[SevenNet-l3i5 (machine-learned potential)] In2GaAlAs4 (Pm), -3% biaxial strain in the (100) plane: energy relative to the unstrained cell = 16.01 meV/atom, mean in-plane stress, positive in tension = -3.306 GPa
[PBE] Pd₅Hg (P3m1, No. 156), -0.5% (112̄0) biaxial strain: energy relative to the unstrained cell = 0.310 meV/atom, mean in-plane stress, positive in tension = -0.702 GPa
[GFN1-xTB (tight binding)] Si5Ge2Sn3 (R3m), -4.5% biaxial strain in the (0001) plane, other dimensions held: energy relative to the unstrained cell = 49.40 meV/atom, mean in-plane stress, positive in tension = -7.243 GPa
[PET-OMAD-S (machine-learned potential)] Li₄SrSe₂I₂ (P4/mmm, No. 123), +2% strain along the [110] axis, no transverse cell relaxation: energy relative to the unstrained cell = 1.557 meV/atom, uniaxial stress, positive in tension = 0.926 GPa
[GFN1-xTB (tight binding)] Ga₃Al₂P₄As (Cm, No. 8), +3% strain along the [001] axis, no transverse cell relaxation: energy relative to the unstrained cell = 7.750 meV/atom, uniaxial stress, positive in tension = 3.626 GPa
[PBEsol] GeSi₅ (I4̄m2, No. 119), -1.5% (110) biaxial strain: energy relative to the unstrained cell = 4.844 meV/atom, mean in-plane stress, positive in tension = -2.550 GPa
[EDIP (force field)] 14H-carborundum (P3m1, No. 156), under uniaxial strain of -0.8% in the [11̄00] direction: energy relative to the unstrained cell = 0.804 meV/atom, uniaxial stress, positive in tension = -3.111 GPa
[PBE+D3(BJ)] WNb₃S₈ (P6̄m2, No. 187), +2% equibiaxial strain in (0001), other strain components zero: energy relative to the unstrained cell = 10.70 meV/atom, mean in-plane stress, positive in tension = 4.798 GPa